Crystal & Space group & Case & Functional & Remark & Distance between the Ir-Ir neighbours that the load stretches most (at 12.5% tensile strain) [Å] & Distance between the Ir-Ir neighbours that the load stretches most (at 15% tensile strain) [Å] & Distance between the Ir-Ir neighbours that the load stretches most (at 17.5% tensile strain) [Å] & Distance between the Ir-Ir neighbours that the load stretches most (at 20% tensile strain) [Å] & Distance between the Ir-Ir neighbours that the load stretches most (at 22.5% tensile strain) [Å] & Distance between the Ir-Ir neighbours that the load stretches most (at 25% tensile strain) [Å] \\
\hline
Ir & No. 225 & relaxed [100] tensile loading at a fixed hydrostatic pressure of 8 GPa, with the pressurized crystal as the stress and strain reference & r2SCAN & past the first instability in r2SCAN & 2.837 & 2.867 & 2.897 & 2.929 & 2.961 & 2.994 \\